DFT results

Q: What does r2SCAN give for a Ga atom (bonded to 4 O at 1.83 to 1.89 Å) in a-InGaZnO4 model prepared by cooling at 3 K/ps (defect-free, quenched sample 8) (remark: such values missed their lab check; a learned potential made the glass)?
A: The ⁷¹Ga NMR quadrupolar coupling parameter C_Q is -18.9 MHz and the EFG asymmetry parameter η is 0.19.

Task: estimate the DD-RSH-CAM result for the K interstitial in tetragonal hafnium silicate (I4_1/amd, #141) (remark: this charge state isn't settled).
Answer: distance between K and its nearest neighbor O in the -1 charge state 2.17 Å

Q: What does r2SCAN-D4//ωB97X-D3(BJ) give for OAc⁻ formation via the gas-phase ion-pair process Ru(OAc) + e → OAc⁻ + Ru⁺ + e (remark: not checked against measurements; an atom's spin-orbit lowering may be too small)?
A: The thermodynamic threshold (T = 0 K) is 7.98 eV.

Task: estimate the transition-state theory on r2SCAN+rVV10 result for the reaction Si-C + HBr → Si-Br + H-C of one molecule with one Si-C bond in hydrogenated a-SiCN containing 39 atom % H (Si36N22C28H54 supercell) (at one 1.87 Å bond picked for a low product, with the attacked Si bonded to 1 H, 1 N and 2 C, and the leaving C to 4 Si at angles of 104°, 108° and 129° to the bond) (remark: not checked against measurements; the glass is a bond-switching model; the highest of 2 saddles; no tunnelling or back reaction).
Answer: log₁₀ A (pre-exponential factor A in s⁻¹, with zero-point correction, 900 °C) 11.9